First-principles data

Within PBE+D3(BJ), γ-GaSe [R3m] is found to have an a-axis length of 3.781 Å and a cell parameter along the c axis of 23.81 Å. Experiment gives it a = 3.75, c = 23.91 Å (rhombohedral, 12 atoms per hexagonal cell, Se-rich, 52 to 53.5 at.% Se).
Within MACE-MPA-0 (machine-learned potential), the MoSi2-type AlAu2(001) surface (17.5 Å film) is found to have a specific surface energy of 1.03 J m⁻².
the In2Pt(111) surface [#225] (7.5 Å film) was studied in DFT-PBE, where its electronic DOS in a window of about ±0.2 eV centered on the Fermi energy equals 0.585 states/eV per atom.
Neutral hydrogen in an interstitial position in O8SiSn3 [#65] (24-atom cell) was studied in DFT-PBEsol, where its maximum atomic displacement in the host lattice equals 0.283 Å.
A two-dimensional crystal of Hf3S5Te was studied in DFT-PBE, where its average distance from each atom to its closest neighbor equals 2.587 Å, its z_max − z_min of the atomic positions equals 3.326 Å, its a-axis length equals 6.401 Å and its mean bond length at the S site for 3-fold coordination equals 2.550 Å.
Within DFT-PBEsol, the N3NbTi2(001) surface [#139] (6.5 Å film) is found to have an electronic DOS in a window of about ±0.2 eV centered on the Fermi energy of 0.335 states/eV per atom.
A neutral germanium vacancy in rutile GeO2 (24-atom cell) was studied in DFT-PBE, where its total magnetization of the cell equals 3.94 μ_B and its largest on-site spin moment equals 0.507 μ_B.
Mercury incorporated on the lithium sublattice in LiNZn [#216] (1 in 16) was studied in DFT-PBEsol, where its ΔE_sub equals 5.21 eV.
Within DFT-PBEsol, the (100) surface of ScAuGe [P4/nmm] (4.8 Å film) is found to have a work function φ of 3.82 eV.
Selenium incorporated on the phosphorus sublattice in PRu2Sb [#31] (25% Se) was studied in DFT (r2SCAN) (remark: doubtful: the average over energy may be far from the value at the Fermi level itself, and can even change the other way), where its electronic DOS in a window of about ±0.4 eV centered on the Fermi energy equals 0.557 states/eV per atom.
Within DFT (r2SCAN), Cd10SSeTe8 [#6] is found to have a density of 5.584 g/cc, an average distance from each atom to its closest neighbor of 2.760 Å, an a-axis length of 7.896 Å, a b-axis lattice constant of 4.567 Å, a cell parameter along the c axis of 18.79 Å and a β angle of the conventional unit cell of 98.00 °.
The (0001) surface of Sc2O3 [P-3m1] (11.1 Å film) was studied in DFT-PBE, where its ionization potential equals 6.96 eV.
Within DFT (r2SCAN), NbNiO4 [#13] is found to have a mean atomic volume of 10.3 Å3/atom.
Within DFT-PBEsol, As2In5P3 [#160] (remark: doubtful: the gap is so narrow that the bands may be inverted) is found to have a directionally averaged hole effective mass (harmonic mean) of 0.053 m_e.
AsCoLi [#129] was studied in DFT-PBEsol, where its mean atomic volume equals 13.8 Å3/atom.
the IrLaSi3(100) surface [#107] (6.4 Å film) was studied in DFT-PBEsol, where its work function φ equals 4.08 eV.